| Compound | Symmetry | Functional | Result |
|---|---|---|---|
| BaCaMgAu2 | I-4m2 | DFT-r2SCAN | permittivity at 633 nm (ε1) -8.8; permittivity at 633 nm (ε2) 13 |
| Ti4RhCu | P4/mmm | DFT-r2SCAN | reflectance (450 nm) 55 %; reflectance (550 nm) 63 %; reflectance (633 nm) 60 %; reflectance (650 nm) 60 % |
| SrLa3Al2 | Pmc21 | DFT-r2SCAN | nearest neighbours (La–Al) 3.17 Å; nearest neighbours (Sr–Al) 3.46 Å |
| Ag4AuZn4 | I4/mmm | DFT-r2SCAN | states at Fermi level with spin-orbit coupling 0.24 per eV per atom |
| CuC10N2H8Cl4 | P-1 | r2SCAN+rVV10 | mean Bader charge (N) -1.32 e; mean Bader charge (H) 0.12 e; mean Bader charge (Cu) 1.06 e; mean Bader charge (C) 0.23 e; mean Bader charge (Cl) -0.44 e |
| Rb2Ca2AsP | P4mm | r2SCAN+rVV10 | nearest neighbours (Ca–P) 2.89 Å; nearest neighbours (Ca–As) 2.94 Å; nearest neighbours (Rb–As) 3.43 Å; nearest neighbours (Rb–P) 3.45 Å |
| PrNiZn | P-62m | DFT-r2SCAN | colour CIELAB (L*) 81; colour CIELAB (a*) -5; colour CIELAB (b*) 1; colour CIELAB (C*) 5 |
| TiPtSi | P21/m | DFT-r2SCAN | states at the Fermi level 0.37 per eV per atom |
| Co2Pd4As3 | Amm2 | DFT-r2SCAN | mean Bader basin volume (Co) 10.9 Å³; mean Bader basin volume (Pd) 15.3 Å³; mean Bader basin volume (As) 14.6 Å³ |
| MgCdSnO4 | Imma | r2SCAN + spin-orbit coupling | valence spin splitting 0.00 meV; valence spin splitting coefficient α 0.00 eV Å; conduction spin splitting 0.00 meV; conduction spin splitting coefficient α 0.00 eV Å |
| Cu3ScS3 | R-3 | DFT-r2SCAN | hole mass (in the ab plane) 0.53 m_e; hole mass (along c) 1.3 m_e |
| LaMgSb3 | Pbcm | r2SCAN+rVV10 | volume 27.8 Å³ per atom |
| Cu2(NO3)4·5H2O | C2/c | r2SCAN+rVV10 | net magnetic moment 0.00 μB per atom |
| VPt2Zn | I4/mmm | DFT-r2SCAN | nearest neighbours (Pt–Zn) 2.71 Å; nearest neighbours (V–Pt) 2.71 Å |
| BaPtZn2P | I4mm | DFT-r2SCAN | permittivity at 633 nm (ε1) 5.0; permittivity at 633 nm (ε2) 11 |
| NaLiPtO3 | P21/m | DFT-r2SCAN | electron density of states mass 5.2 m_e; effective density of conduction states at 300 K 3e+20 per cm³; distance to the next conduction band 0.13 eV; hole mass 4.9 m_e; hole density of states mass 6.7 m_e; effective density of valence states at 300 K 4.4e+20 per cm³ |